Computed values

We ran revPBE on LiY₃Pd₂Cd₂ (space group R3̄m) and found that its average DOS within approximately ±0.2 eV of the Fermi level is 0.888 states/eV per atom. When MgSnN₂ (space group P3m1) is calculated with PBE+D3(BJ) (remark: doubtful), the Hill shear modulus is 51.87 GPa, the VRH Young's modulus is 134.8 GPa, the elastic stiffness c11 is 195.6 GPa, the elastic stiffness c12 is 86.28 GPa, the elastic stiffness c13 is 62.76 GPa and the elastic stiffness c33 is 192.3 GPa. When WMo₃S₇Se (space group P3m1) is calculated with r2SCAN+rVV10, the calculated band gap is 0.72 eV. We ran HSE on a sheet of CdGeSe2 and found that its calculated lowest direct bandgap is 0.694 eV. When a two-dimensional (2D) nanosheet of SnSSe is calculated with PET-MAD-S 1.6 (machine-learned potential), the average in-plane Young's modulus of the sheet is 61.61 N/m. When SnGeO₄ (space group Pnc2) is calculated with SevenNet-0 (machine-learned potential), the V/N is 11.0 Å³/atom. We ran GGA-PBEsol on a two-dimensional (2D) nanosheet of In₃GaSe₄ (remark: doubtful) and found that its electron affinity is 4.30 eV. We ran GGA-PBEsol on GaAlN₂ (space group P3m1) and found that its calculated lowest direct bandgap is 2.673 eV.